Simulation summary

We ran LDA on ordered Ga0.2Al0.8N [I4/m, #87] (remark: doubtful: it includes the strain energy of another functional's geometry) and found that its ΔE_f is -1.37 eV atom⁻¹.
When a (010)-oriented surface of Cu3O2F2 [P21/c, #14] (film thickness 9.0 Å) is calculated with HSE06, the specific surface energy is 0.72 J/m2.
When a (110)-oriented surface of Pt2Au [I4/mmm, #139] (film thickness 9.9 Å) is calculated with BEEF-vdW (remark: doubtful: it includes the strain energy of another functional's geometry), the specific surface energy is 1.46 J/m2.
We ran LDA on W3Se3S2Te [Cm, #8] (remark: doubtful: it includes the strain energy of another functional's geometry) and found that its formation energy referenced to the Cm phases of W3S5Te and W3Se5Te is 4.674 meV per atom.
We ran PET-OMAD-S (machine-learned potential) on Mg6Pd8SbAs [P2/m] and found that its average volume per atom is 15.8 Å³/atom.
We ran r2SCAN on a neutral arsenic monovacancy in ordered In0.25Al0.75As0.5Sb0.5 [P-4m2, #115] (32-atom simulation cell) and found that its average outward movement of the atoms coordinating the defect site is -0.243 Å and its maximum displacement of a host atom from its unrelaxed position is 0.532 Å.
We ran HSE06 on a vanadium-for-tantalum substitution in TaWMoP3 [R3, #146] (1 out of 4) and found that its density of states N(E) averaged over approximately E_F ± 0.4 eV is 0.377 states/eV per atom.
When InNiO3 [R3c, #161] is calculated with PBEsol, the largest local magnetic moment (spin contribution) is 0.473 μB.
When MgCd5HgTe7 [P1, #1] is calculated with HSE06, the calculated largest energy gap near the Fermi level is 1.456 eV and the calculated electronic gap between occupied and empty levels is 1.456 eV.
We ran PBEsol on KBrF6 (potassium hexafluorobromate) [R-3m, #166] and found that its calculated direct gap E_g,dir is 3.903 eV.
When a (10-10)-oriented surface of Li3NdBi2 [P-3m1, #164] (film thickness 4.0 Å) is calculated with rMS-RPBEl, the E_vac − E_F is 2.98 eV.
When VFe5Pd2 [I4/mmm, #139] is calculated with PBEsol+DMFT, the maximum PM-phase persistent d-shell moment is 1.764 μB and the max. instantaneous d moment is 2.350 μB.
When a mercury-for-cadmium substitution (4-fold site) in Cd2OS [Pnma, #62] (1 out of 16) is calculated with r2SCAN, the ΔE_sub is 1.51 eV.
When Cs3K2NaP3H3 [R3, #146] is calculated with PBEsol, the incompressibility is 12 GPa.
When a (010)-oriented surface of Cd2ZnSeTe2 [Cm, #8] (film thickness 8.8 Å) is calculated with HSE06, the ionization potential is 5.96 eV.
We ran HSE06 on RbScS2 [R-3m, #166] and found that its calculated direct gap E_g,dir is 3.700 eV.
We ran r2SCAN+rVV10 on a niobium-for-vanadium substitution in Sc2VRh5B2 [P4/mbm, #127] (1 out of 4) (remark: doubtful: it includes the strain energy of another functional's geometry) and found that its ΔE_sub is -0.03 eV.
We ran HSE06 on a silver-for-palladium substitution in HfPd [Cmcm, #63] (1 out of 12) and found that its density of states N(E) averaged over approximately E_F ± 0.4 eV is 0.474 states/eV per atom.
We ran r2SCAN on a lutetium-for-yttrium substitution in YVO4 (yttrium orthovanadate) [I41/amd, #141] (1 out of 6) and found that its ΔE_sub is 0.32 eV.
When a (001)-oriented surface of PdHg [P213, #198] (film thickness 13.0 Å) is calculated with r2SCAN+D3(BJ)-ATM+SOC, the E_vac − E_F is 4.53 eV.
When a neutral As vacancy (site 2 of 3) in InGa7As3Sb5 [Pm] (32-atom cell, from the pure elements) is calculated with HSE06 (remark: doubtful: it includes the strain energy of another functional's geometry), the formation energy is 2.79 eV.
We ran LDA on a neutral B vacancy in CaB2SnO6 [R-3] (40-atom cell) and found that its net μ_spin per cell is 3 μB and its largest local magnetic moment (spin contribution) is 0.877 μB.
We ran HSE06 on a neutral bromine monovacancy in Tl5Te2Br [I4/mcm, #140] (32-atom supercell, referenced to the pure elements) (remark: doubtful: it includes the strain energy of another functional's geometry) and found that its formation energy is 2.57 eV.
We ran PBEsol on the (010) surface of Ba3Al2Ge4 [C2/m] (6.5 Å film) and found that its specific surface energy is 0.79 J/m2.